Q: What does optB86b-vdW give for a (110) slab of Cr-Ru compound Cr8Ru in I4/mmm, tetragonal (d_slab = 18.1 Å) (remark: doubtful: it includes the strain energy of another functional's geometry)?
A: The surface energy γ is 3.75 J/m².

Q: What does DFT-PBEsol give for a neutral cadmium vacancy defect (site 1 of 2) in CdNaSbS3 in C2/c, monoclinic (24-atom supercell, referenced to the pure elements)?
A: The ΔEf is 2.96 eV.

Q: What does HSE06+D3(BJ) give for a freestanding sheet of W3S4Te2 in Cm, monoclinic (2-layer)?
A: The calculated smallest direct gap is 0.925 eV.

Q: What does DFT-PBEsol give for Fe2Pd8Ag in C2/m (remark: without LO-TO splitting)?
A: The top zone-centre optical mode is 221 cm-1.

Task: estimate the DFT (LDA) result for P substituting for Bi in Y4GeBiSe2 in P2/m (1 in 4) (remark: doubtful: it includes the strain energy of another functional's geometry).
Answer: substitution energy -1.82 eV

Task: estimate the MS1 result for a freestanding sheet of magnesium iodide (MgI2) in R-3m, rhombohedral (layer number N = 1).
Answer: harmonic average of the effective mass of holes over crystal directions 0.662 m_e

Q: What does PET-OMat-S (machine-learned potential) give for substitutional antimony on the sulfur site in ZnHg2STe2 in I-4m2, tetragonal (site fraction 1/5)?
A: The substitution energy is 0.75 eV.

Task: estimate the DFT-r2SCAN result for a neutral zinc-on-palladium antisite defect in Fe-Rh-Pd-Zn compound FeRhPdZn in F-43m, cubic (32-atom supercell).
Answer: density of states within about 0.4 eV of the Fermi energy 0.567 states/eV per atom, degree of spin polarisation around EF -54.92 %, total spin moment ms of the cell 31.95 Bohr magnetons and maximum site-projected spin moment 3.438 Bohr magnetons

Q: What does DFT-HSE06 give for a (10-10) thin film of Co-Au-Sn compound Co3AuSn2 (thickness ≈ 11 Å, indices referred to the ordered cell) (remark: doubtful)?
A: The electron work function is 4.30 eV.

Task: estimate the DFT-HSE06 result for the sodium strontium lanthanum bromide NaSrLaBr6 in P3, trigonal.
Answer: calculated largest energy gap near the Fermi level 5.132 eV and calculated HOMO-LUMO energy gap ΔEHL 5.132 eV

Task: estimate the PET-OMat-S (machine-learned potential) result for a (100) slab of barium copper chromium arsenide BaCuCrAs2 in I-4m2, tetragonal (d_slab = 6.1 Å) (remark: doubtful: the cells may differ in a second way, such as a distortion that only some of them made, so their differences needn't come from the stated change).
Answer: surface energy γ 0.81 J/m²

Q: What does PET-OMAD-S (machine-learned potential) give for VMo2B2 in P4/mbm?
A: The c44 is 195.0 GPa, the ν (Hill average) is 0.232, the vL (polycrystal) is 7.906 km/s, the speed of sound (shear waves, polycrystal) is 4.671 km/s and the elastic-constant Debye temperature TD is 701.0 K.

Q: What does DFT-PBEsol give for the zirconium chromium nitride Zr2CrN3 in Immm, orthorhombic?
A: The volume is 10.9 Å³/atom.

Task: estimate the DFT (LDA) result for a neutral carbon vacancy defect (site 3 of 3) in Sn3Si4C3 in P1, triclinic (30-atom supercell, referenced to the pure elements) (remark: doubtful: it includes the strain energy of another functional's geometry).
Answer: ΔEf -2.25 eV

Q: What does PET-OMat-S (machine-learned potential) give for a (110) slab of V-Ni-Zn compound VNi2Zn in P4/mmm, tetragonal (d_slab = 3.6 Å)?
A: The surface energy γ is 2.15 J/m².

Task: estimate the PET-OMAD-S (machine-learned potential) result for Cu substituting for Au in NbAu2 in Cmcm (1 in 24).
Answer: substitution energy 0.43 eV

Task: estimate the LAK result for the Re-W-Cr compound ReWCr10 in P-1, triclinic (remark: doubtful: it includes the strain energy of another functional's geometry).
Answer: heat of formation 0.50 eV/atom

Q: What does DFT-PBEsol give for the Pt-Ag compound PtAg2 in P-3m1, trigonal?
A: The heat of formation is -0.04 eV/atom.

Q: What does DFT-PBEsol give for the (110) surface of MnFePtNi3 in P4mm (7.4 Å film)?
A: The density of states within about 0.2 eV of the Fermi energy is 1.080 states/eV per atom, the degree of spin polarisation around EF is -36.66 % and the maximum site-projected spin moment is 3.884 Bohr magnetons.

Q: What does DFT (LDA) give for the hafnium niobium nickel silicide HfNbNi2Si4 in P4mm, tetragonal?
A: The density of states within about 0.4 eV of the Fermi energy is 0.588 states/eV per atom.

Q: What does PET-OMat-S (machine-learned potential) give for HfZr7Fe2Ni2As4 in Cm?
A: The bulk modulus B0 is 134 GPa.

Q: What does r2SCAN+SOC give for Br substituting for Se (site 3 of 3) in Cd2Hg3Se3Te2 in Cm (1 in 9) (remark: doubtful: it includes the strain energy of another functional's geometry)?
A: The substitution energy is -0.25 eV.

Task: estimate the MACE-MPA-0 (machine-learned potential) result for a neutral zirconium vacancy defect (site 2 of 3) in Zr3TiC2Sn2 in P3m1, trigonal (32-atom supercell, referenced to the pure elements).
Answer: ΔEf 4.28 eV

Q: What does DFT-PBEsol give for Sn substituting for Al in ZnGa8Al2 in Cmmm (1 in 6) (remark: doubtful: it relaxed to a cell whose proportions differ from the given one's by over 8%)?
A: The substitution energy is 0.21 eV.

Q: What does DFT (LDA) give for a (110)-oriented HgCsBrI2 surface in P21/m, monoclinic (d_slab = 10.2 Å) (remark: doubtful: it includes the strain energy of another functional's geometry)?
A: The surface energy γ is 0.08 J/m².

Task: estimate the DFT-r2SCAN result for AgIBr2 in C2/m, monoclinic.
Answer: cell parameter a 7.540 angstrom, lattice parameter b 4.222 angstrom and unit-cell edge length c 8.024 angstrom

Task: estimate the r2SCAN+rVV10 result for substitutional bismuth on the zinc site in ilmenite-type zinc metatitanate in R-3, rhombohedral (site fraction 1/8).
Answer: total spin moment ms of the cell 1 Bohr magnetons and maximum site-projected spin moment 0.208 Bohr magnetons

Q: What does MS2 give for a freestanding sheet of MoWSe2Te2 in Cm, monoclinic (3-layer) (remark: doubtful)?
A: The electron affinity (EA) is 3.90 eV.

Q: What does SCAN+rVV10 give for the (010) surface of PbSn2Te3 in Immm (12.7 Å film)?
A: The ionization potential (IP) is 4.27 eV.

Q: What does DFT-PBEsol give for ordered Sc0.8Ga0.2N in Immm, orthorhombic?
A: The bulk modulus B0 is 213 GPa.

Q: What does DFT-PBEsol give for the vanadium ruthenium silicide VRu3Si2 in P4/mmm, tetragonal (remark: without LO-TO splitting)?
A: The top zone-centre optical mode is 431 cm-1.

Q: What does DFT-r2SCAN give for a neutral nitrogen vacancy defect (site 1 of 3) in Al2In2N3P in Pm, monoclinic (-2.4% biaxial strain in the (001) plane of the ordered structure, 32-atom supercell, referenced to the pure elements) (remark: doubtful: it includes the strain energy of another functional's geometry)?
A: The ΔEf is -1.20 eV.